{"formula": "Cu8In3Sn", "sg": "Cm, monoclinic", "case": "neutral Cu vacancy defect (site 4 of 4), supercell of 36 atoms", "xc": "PBEsol", "mean outward shift of the defect site's first shell of neighbours [Å]": -0.028, "largest shift of a host atom [Å]": 0.071}
{"formula": "TaReSi", "sg": "P31m", "case": "neutral Si vacancy (9-fold site), 27-atom cell", "xc": "r²SCAN", "mean outward shift of the defect site's first shell of neighbours [Å]": -0.073, "largest shift of a host atom [Å]": 0.129}
{"formula": "LaGaSe2", "sg": "Pmc21, orthorhombic", "case": "neutral La vacancy defect, supercell of 32 atoms", "xc": "r²SCAN", "mean outward shift of the defect site's first shell of neighbours [Å]": 0.034, "largest shift of a host atom [Å]": 0.269}
{"formula": "FeIn2O4", "sg": "I41/amd", "case": "neutral In-on-Fe antisite, 28-atom cell", "xc": "r²SCAN", "mean outward shift of the defect site's first shell of neighbours [Å]": 0.059, "largest shift of a host atom [Å]": 0.059}
{"formula": "ScRuNiSi2", "sg": "I-4m2, tetragonal", "case": "neutral Ru vacancy defect, supercell of 25 atoms", "xc": "r²SCAN", "mean outward shift of the defect site's first shell of neighbours [Å]": -0.208, "largest shift of a host atom [Å]": 0.209}
{"formula": "Ga4P3As", "sg": "Cmc21, orthorhombic", "case": "neutral As vacancy defect, supercell of 32 atoms", "xc": "r²SCAN", "mean outward shift of the defect site's first shell of neighbours [Å]": -0.188, "largest shift of a host atom [Å]": 0.441}
{"formula": "NaTl2MnCl6", "sg": "I4/m, tetragonal", "case": "neutral Cl vacancy defect (next to 1 Mn), supercell of 30 atoms", "xc": "r²SCAN", "mean outward shift of the defect site's first shell of neighbours [Å]": 0.039, "largest shift of a host atom [Å]": 0.580}
{"formula": "Cd6SeTe5", "sg": "P3m1, trigonal", "case": "neutral Cd vacancy defect (site 2 of 6), supercell of 36 atoms", "xc": "r²SCAN", "mean outward shift of the defect site's first shell of neighbours [Å]": -0.222, "largest shift of a host atom [Å]": 0.277}